Crystal & Space group & Case & Theory & Result \\
\hline
BeNaAs & P6$_{3}$/mmc, hexagonal & - & r2SCAN meta-GGA & highest zone-center phonon frequency of the computed cell 611.9 1/cm \\
ZrLaNO$_{2}$ & I2$_{1}$2$_{1}$2$_{1}$, orthorhombic & - & r²SCAN+D3(BJ) & highest zone-center phonon frequency of the computed cell 823.1 1/cm \\
CoCaOS & Cmc2$_{1}$, orthorhombic & +4.5% shear strain between [010] and [100] & SevenNet-l3i5 (machine-learned potential) & highest zone-center phonon frequency of the computed cell 414.5 1/cm; strain energy 2.777 meV/atom; shear stress component 1.170 GPa \\
MoCrW & Fmm2, orthorhombic & - & PET-OMat-S (machine-learned potential) & highest zone-center phonon frequency of the computed cell 294.1 1/cm; WCr$_{2}$–WMo$_{2}$ mixing energy (I4/mmm endmembers as reference) 35.10 meV/atom \\
Li$_{4}$W$_{5}$Ta & Cmmm, orthorhombic & - & MACE-MPA-0 (machine-learned potential) & highest zone-center phonon frequency of the computed cell 337.8 1/cm \\
Sr2Rh3Mg & R-3m & - & HSE06 hybrid DFT & highest zone-center phonon frequency of the computed cell 298.2 1/cm \\
PdRaBaO$_{3}$ & C2/c, monoclinic & - & r2SCAN meta-GGA & highest zone-center phonon frequency of the computed cell 610.2 1/cm \\
In$_{2}$Zn$_{2}$SrBa & Cm, monoclinic & - & PET-OMAD-S (machine-learned potential) & highest zone-center phonon frequency of the computed cell 147.0 1/cm; BaZnIn–SrZnIn mixing energy (C2/m endmembers as reference) 8.569 meV/atom \\